DFT results

Q: What does HSEsol give for tetragonal copper aluminum telluride (I-42d)?
A: The volume is 26.8 Å³/atom.

Task: estimate the r²SCAN result for Mn3Co4Ge (R-3m).
Answer: formation energy -0.20 eV/atom

Q: What does r²SCAN+rVV10 give for orthorhombic NbSe5 (niobium selenide) (Cmcm)?
A: The density is 5.40 g/cm³, the energy above competing phases is 61 meV/atom, the cohesive energy is 3.84 eV/atom and the states at Fermi level is 0.24 per eV per atom.

Task: estimate the r²SCAN with the gap of HSE06, with independent particles result for SrGd2Se4 (I-42d).
Answer: film's extinction coefficient k at 365 nm 0.47 and film's refractive index n at 365 nm 3.46